Calculated properties

crystal  case  theory  remark  result
reaction Rh(cod)(Cp)* → Rh(Cp)* + cod* on Rh(111) precovered with 7.6 CO per nm²  1.57 nm² cell, cod: 1,5-cyclooctadiene  rev-vdW-DF2  this method missed its lab check on clean surfaces' barriers; the barrier may be too high, as the path starts above the reactants' lowest state; any barrier to entering the layer is left out; DFT didn't follow the whole path  energy of the transition state relative to the gas-phase reactant -0.19 eV
reaction Ru(tmm)(CO)3* → Ru(CO)3* + tmm* on Ru(10-15) precovered with 2.4 tmm per nm²  1.69 nm² cell, tmm: trimethylenemethane  optB88-vdW//rev-vdW-DF2  the same calculation in rev-vdW-DF2 missed its lab check on clean surfaces' barriers; the barrier may be far too high, as the path may not begin at the reactant's lowest pose  energy of the transition state relative to the gas-phase reactant -2.16 eV
chd* → cyclo[CH2CHCHCHCHCH]* + H* on Ir(111) at an Cl precoverage of 6.8 nm⁻²  1.03 nm² cell, chd: 1,3-cyclohexadiene  r2SCAN+rVV10//rev-vdW-DF2  the same calculation in rev-vdW-DF2 missed its lab check on clean surfaces' barriers; the barrier may be too high, as the path starts above the reactants' lowest state; the layer rearranges into a higher form than its reference, and a lower one may exist; any barrier to entering the layer is left out  energy of the transition state relative to the gas-phase reactant -1.06 eV
elementary step SiH3N(CH3)2* → N(CH3)2* + SiH3* on CoSi(100) (Co/Si termination) precovered with 1.9 Cp per nm²  1.56 nm² cell  rev-vdW-DF2  this method missed its lab check on clean surfaces' barriers  energy of the transition state relative to the gas-phase reactant -0.76 eV
hydrogen loss from adsorbed SiH4 (SiH4* → SiH3* + H*) on the Si-terminated C54-TiSi2(111) slab carrying 10.3 preadsorbed CH3/nm²  1.36 nm² cell  rev-vdW-DF2  this method missed its lab check on clean surfaces' barriers; the layer has a lower arrangement that the search missed; the surface itself rearranges; may include a further rebuilding of the surface  energy of the transition state relative to the gas-phase reactant 0.64 eV
the reaction Mo(CH2CHCH2)Cp(CO)2* → Mo(CH2CHCH2)Cp(CO)* + CO* on Mo(110) precovered with 4.6 O per nm²  1.75 nm² cell  rev-vdW-DF2  this method missed its lab check on clean surfaces' barriers; any barrier to entering the layer is left out  energy of the transition state relative to the gas-phase reactant -4.39 eV
the reaction Ni(CH2CHCH2)2* → Ni(CH2CHCH2)* + CH2CHCH2* on Ni-terminated δ-Ni2Si(100) (axes b < a < c) precovered with 2.9 N(CH3)2 per nm²  1.05 nm² cell  RPBE//rev-vdW-DF2  the layer rearranges into a higher form than its reference, and a lower one may exist; DFT didn't follow the whole path  energy of the transition state relative to the gas-phase reactant 1.07 eV
NbF5* dissociation into NbF4* and F* on Si-terminated NbSi2(10-12) with 9.8 preadsorbed H atoms per nm²  1.53 nm² cell  RPBE//rev-vdW-DF2  the layer rearranges into a higher form than its reference, and a lower one may exist  energy of the transition state relative to the gas-phase reactant 1.16 eV
the reaction Ni(tmeda)Cl2* → Ni(CH3N(CH2)CH2CH2N(CH3)CH3)Cl2* + H* on Al/Ni-terminated NiAl(110) precovered with 5.5 C2H5 per nm²  1.64 nm² cell, tmeda: tetramethylethylenediamine  RPBE//rev-vdW-DF2  the layer has a lower arrangement that the search missed; the search may have missed a lower arrangement of the layer; the barrier may be too low, as DFT didn't follow the whole path; may be bound too weakly, as this method favours another spin  energy of the transition state relative to the gas-phase reactant 3.33 eV; energy of the transition state less that on the clean surface, both relative to the gas 1.72 eV
dissociation of adsorbed HCl into adsorbed Cl and H on Al-terminated RuAl(100) precovered with 5.6 Cl per nm²  1.07 nm² cell  optB88-vdW//rev-vdW-DF2  the same calculation in rev-vdW-DF2 missed its lab check on clean surfaces' barriers; the search may have missed a lower arrangement of the layer; any barrier to entering the layer is left out  energy of the transition state relative to the gas-phase reactant -0.38 eV
decomposition of Si2H6* to SiH3SiH2* + H* over silicon-terminated tetragonal WSi2(112) with preadsorbed fluorine (16.9 atoms/nm²)  1.24 nm² cell  r2SCAN+rVV10//rev-vdW-DF2  the same calculation in rev-vdW-DF2 missed its lab check on clean surfaces' barriers; the layer has a lower arrangement that the search missed; the surface itself rearranges; counts from the reactant's rearranged layer; the top may be too high, as its layer is in a higher form than the reactant's; may include a further rebuilding of the surface  energy of the transition state relative to the gas-phase reactant 1.06 eV
cleavage of adsorbed Si2H6 to adsorbed SiH3SiH2 plus adsorbed H on Ru/Si-terminated CsCl-type RuSi(110) precovered to 2.1 tmm per nm²  0.97 nm² cell, tmm: trimethylenemethane  RPBE//rev-vdW-DF2  -  energy of the transition state relative to the gas-phase reactant -0.74 eV; energy of the transition state less that on the clean surface, both relative to the gas 0.46 eV
the reaction RhCl(CO)2* → Rh(CO)2* + Cl* on Si-terminated MnP-type RhSi(011) (axes b < a < c) precovered with 20.2 Rh per nm²  1.58 nm² cell  r2SCAN+rVV10//rev-vdW-DF2  the same calculation in rev-vdW-DF2 missed its lab check on clean surfaces' barriers; the surface itself rearranges  energy of the transition state relative to the gas-phase reactant -5.36 eV
reaction HCl* → Cl* + H* on Si-terminated IrSi(011) (axes b < a < c) precovered with 5.1 OH per nm²  1.57 nm² cell  optB88-vdW//rev-vdW-DF2  the same calculation in rev-vdW-DF2 missed its lab check on clean surfaces' barriers; any barrier to entering the layer is left out  energy of the transition state relative to the gas-phase reactant -0.34 eV
CF3CHCHC(CF3)O* → CF3CCHC(CF3)O* + H* step on the (101) face of Al/Cu-terminated θ-CuAl2  -  optB88-vdW//rev-vdW-DF2  the same calculation in rev-vdW-DF2 missed its lab check  energy of the transition state relative to the gas-phase reactant -1.04 eV
MoOCl4* dissociation into MoCl4* and O* on Si-terminated Mo3Si(110) with 7.4 preadsorbed Cl atoms per nm²  1.35 nm² cell  RPBE//rev-vdW-DF2  the layer rearranges into a higher form than its reference, and a lower one may exist; any barrier to entering the layer is left out  energy of the transition state relative to the gas-phase reactant 3.24 eV
dissociation of adsorbed Si2Cl6 into 2 adsorbed SiCl3 on the Si-terminated NiSi2(111) surface precovered with 15.6 Si per nm²  1.15 nm² cell  RPBE//rev-vdW-DF2  a lower path, on which other bonds change too, may exist; only an estimate, as no saddle converged; further bonds break past the saddle  energy of the transition state relative to the gas-phase reactant 3.38 eV
SiH2I2* → SiH2I* + I* on Ni/Si-terminated NiSi(111) with 8.6 preadsorbed CO per nm²  1.16 nm² cell  r2SCAN+rVV10//rev-vdW-DF2  the same calculation in rev-vdW-DF2 missed its lab check on clean surfaces' barriers; the layer rearranges into a higher form than its reference, and a lower one may exist  energy of the transition state relative to the gas-phase reactant 2.00 eV